Computed values

Mg-Eu compound MgEu in Pm-3m, -2% [001] uniaxial strain
functional: GGA-PBE
net magnetic moment: 3.58 μB/atom

BAlNP in R3m, under biaxial strain of +2% in the (0001) plane, other dimensions fixed
functional: HSE06@PBE
calculated band gap: 1.76 eV

AlB₃N₄ in Imm2, at a pressure of 4.5 GPa
functional: r2SCAN+D3(BJ)
calculated smallest direct gap: 3.579 eV

La₂ScAlO₆ (lanthanum scandium aluminum oxide) in P4/mmm, at a pressure of 8 GPa
functional: GGA-PBE
change in volume: -4.117 %

Ba-Ni-Tl compound BaNi₃Tl₆ in Cmcm
functional: GGA-PBE
formation energy: -0.01 eV/atom

Ca-Pd-Zr-Sn compound CaPd₂ZrSn₂ in R3m
functional: DFT-LDA
density of states within about 0.2 eV of the Fermi level: 0.750 states/eV per atom

In₂GaAlAs₄ (indium gallium aluminum arsenide) in R3m, -2.25% [0001] uniaxial strain
functional: SevenNet-0 (machine-learned potential)
volume: 26.3 Å³/atom

1T-hafnium diselenide, biaxial ε_∥ = -1.5%, (0001) plane
functional: CHGNet 0.3.0+D3(BJ) (machine-learned potential)
energy relative to the unstrained cell: 2.197 meV/atom
mean in-plane stress, positive in tension: -0.941 GPa